Within transition-state theory on optB88-vdW//r2SCAN+rVV10, the reaction AlCl3 → AlCl2* + Cl* at a full inhibitor layer of butanethiol (bound by BuSH → C4H9S* + ½ H2; 6.1 per nm²), less one molecule per cell, on bare W(110) slab (1.48 nm² cell, gas at 10 Pa) (remark: not checked against measurements; from a constrained structure, not a true saddle; the inhibitors move aside, over an unknown barrier; the rate leaves out the wait in a deeper state, so may be far too fast; the reference layer relaxed to a lower form; the top may be a constrained point on the way into the layer; with estimated vibrations) is found to have a log10 of the rate constant from the adsorbed state in s⁻¹ at 250 °C of 3.8.

The reaction Mo(C6H6)2 → Mo(C6H6)* + C6H6* on bare Cu(111) (0.88 nm² cell, gas at 10 Pa) was studied in transition-state theory on optB88-vdW//r2SCAN+rVV10 (remark: r2SCAN+rVV10 missed its lab check on sticking probabilities; a lower path may exist; crowded by its periodic images; with estimated vibrations), where its log10 of the rate constant from the adsorbed state in s⁻¹ at 250 °C equals -3.8.

The reaction [C6H6N]* + InMe3 → Me* + [C6H6N]InMe2 (InMe3 = trimethylindium) at a full inhibitor layer of aniline (bound by aniline + OH* → C6H6N* + H2O; 4.2 per nm²) on a-HfO$_2$ (6.7 OH/nm²) (1.19 nm² cell, gas at 10 Pa) was studied in transition-state theory on optB88-vdW//r2SCAN+rVV10 (remark: not checked against measurements; one patch of a glass that a learned potential made; with estimated vibrations), where its log10 of the rate constant from the adsorbed state in s⁻¹ at 250 °C equals -7.2.

The reaction [C4H12NSi]* + RuCpEt(CO)2 → [C4H12NSi]Ru(C5H5)Et(CO)* + CO (RuCpEt(CO)2 = dicarbonyl(cyclopentadienyl)(ethyl)ruthenium) at a full inhibitor layer of bis(dimethylamino)dimethylsilane (bound by SiMe2(NMe2)2 + H* → SiC4H12N* + C2H7N; 2.1 per nm²), less one molecule per cell, on a-SiO$_2$ (4.1 OH/nm²) (1.45 nm² cell, gas at 10 Pa) was studied in transition-state theory on ωB97M-V//r2SCAN+rVV10 (remark: not checked against measurements; an unconfirmed saddle; one patch of a glass that a learned potential made; the reference layer relaxed to a lower form; the slab has a lower form; with estimated vibrations), where its log10 of the rate constant from the adsorbed state in s⁻¹ at 250 °C equals -8.9.

Within transition-state theory on optB88-vdW//r2SCAN+rVV10, the reaction TiBr4 → TiBr3* + Br* at a full inhibitor layer of (dimethylamino)trimethylsilane (bound by SiMe3(NMe2) → SiC5H14N* + ½ H2; 1.9 per nm²), less one molecule per cell, on bare Ru(0001) slab (1.57 nm² cell, gas at 10 Pa) (remark: not checked against measurements; an unconfirmed saddle; the inhibitors move aside, over an unknown barrier; with estimated vibrations) is found to have a log10 of the rate constant from the adsorbed state in s⁻¹ at 400 °C of 9.7.

Within transition-state theory on optB88-vdW//r2SCAN+rVV10, the reaction Ru(chd)(CO)2* + H2 → Ru(chd)(CO)(H2)* + CO on TiN(111), with a full layer of O in the places of the next N, and H on one O in three, carrying the product of Ru(chd)(CO)3 → Ru(chd)(CO)2* + CO (0.93 nm² cell, gas at 10 Pa) (remark: not checked against measurements; the ligand could probably leave far faster unaided; the saddle may be that of another motion; with estimated vibrations) is found to have a log10 of the rate constant from the adsorbed state in s⁻¹ at 250 °C of -5.5.